## cyclo[C(CHCH₃)CHCHCHCHCH]* + O* → cyclo[C(CHCH₂)CHCHCHCHCH]* + OH* on Mo(321)
RPBE//rev-vdW-DF2 results
E_a relative to separately adsorbed reactants: 1.27 eV

## reaction Rh(EtCp)* + O* → Rh* + cyclo[C(CH2CH3)(O)CHCHCHCH]* on Rh(111)
optB88-vdW//rev-vdW-DF2 results
remark: the same calculation in rev-vdW-DF2 missed its lab check; the saddle is only one stage's, and another may be higher; a much lower path may exist; DFT didn't follow the whole path
E_a relative to separately adsorbed reactants: 1.82 eV

## reaction Al(CH3CH(CH2)CH3)* + H* → Al* + CH3CH(CH3)CH3* on Al-terminated γ-TiAl(110)
RPBE//rev-vdW-DF2 results
E_a relative to separately adsorbed reactants: 2.15 eV

## reaction TiCp2* + H* → Ti(Cp)* + CpH* on Al-terminated Al3Ti(110)
RPBE//rev-vdW-DF2 results
remark: a bond is so stretched that an adsorbate may be little more than its pieces; a lower path, on which other bonds change too, may exist; the barrier may be far too high, as the path may not begin at the reactant's lowest pose; the path may not begin at the reactant's pose; DFT didn't follow the whole path
E_a relative to separately adsorbed reactants: 0.66 eV